Simulation summary

α-cristobalite SiO₂(101) slab bearing 4.9 single silanols (≡Si-OH) per square nanometer of surface, band of the rock of CH2 bonded to C and N (mixed with the rock of CH3 bonded to C; the 3rd highest in wavenumber of 3 such; 3 modes per cell) at the reacting site after the step O-H* + Hf(NEt2)4 → O-Hf(NEt2)3* + HNEt2, 1.6 nm² cell / DFT-PBEsol (remark: not checked against measurements; the product may have lower forms; rough, from few k-points) / per-cell infrared absorption intensity summed over x and y in the surface plane: 20 km/mol
otherwise H-covered Si(110), band of the bend of SiH bonded to three Si (8 modes per cell) beside the reacting site before the step BCl3(g) → BCl2* + Cl* (at two bonded surface atoms (bare Si and bare Si)), 1.3 nm² cell / DFT-PBEsol (remark: not checked against measurements) / IR intensity per cell from the dynamic dipole normal to the surface: 3.2 km/mol
Si₀.₅Ge₀.₅(100) with every dimer's Si capped by OH and its Ge by H, the OH groups on alternate sides of the row, band of the Ge-H stretch of GeH bonded to three Si (one mode per cell) at the reacting site before the step O-H* + HfCl4 → O-HfCl3* + HCl, 1.2 nm² cell / r2SCAN+rVV10 (remark: not checked against measurements; one random arrangement of the alloy) / IR intensity per cell from the dynamic dipole normal to the surface: 33 km/mol
a-InGaZnO₄ with 6.9 surface OH sites per nm², band of the rock of CH2 bonded to C and N (mixed with the rock of CH3 bonded to C; the higher in wavenumber of 2 such; one mode per cell) at the reacting site before the step O-H* + O-SiH2(NEt2)* → (O)2SiH2* + HNEt2 (earlier: SiH2(NEt2)2 binds at O-H and loses NEt2 as HNEt2), 1.2 nm² cell / DFT-PBEsol (remark: not checked against measurements; one small patch, and a learned potential made the glass) / IR intensity per cell from the dynamic dipole normal to the surface: 1.9 km/mol
β-Si3N4(0001) with 6.0 NH2 and 6.0 NH per nm², band of the Mo-N stretch of N bonded to Mo and Si (mixed with the Si-N stretch of N bonded to Mo and Si; twist of NH2 bonded to two Si; one mode per cell) at the reacting site before the step N-MoF5* + N2H4 → N-MoF4(NHNH2)* + HF (earlier: MoF6 binds at N-H and loses F as HF; one surface proton had also moved), 1.5 nm² cell / r2SCAN+rVV10 (remark: not checked against measurements) / IR intensity per cell from the dynamic dipole normal to the surface: 210 km/mol
bare Ru(0001), band of the Ru-C stretch of CH bonded to two C and Ru (mixed with the Ru-N stretch of NH bonded to C and Ru; the lower in wavenumber of 2 such; one mode per cell) at the reacting site after the step aniline → NHPh* + H* (aniline dissociates at a bond to H), 1.0 nm² cell / r2SCAN+rVV10 (remark: not checked against measurements; the product may have lower forms) / IR intensity per cell from the dynamic dipole normal to the surface: 2.1 km/mol